Computed values

DFT-PBE run on BaAl2SnO6 in #44 finished: formation energy per atom = -2.4 eV/atom
r2SCAN+SOC run on TaW2SiGe5 in Cm (remark: doubtful: it includes the strain energy of another functional's geometry) finished: formation energy per atom = 0.0 eV/atom
revPBE run on MgCuO2 in #187 (remark: doubtful: it includes the strain energy of another functional's geometry) finished: formation energy per atom = -1.4 eV/atom
DFT-PBE run on Ga4Ge in #166 (remark: doubtful: it includes the strain energy of another functional's geometry) finished: formation energy per atom = 0.1 eV/atom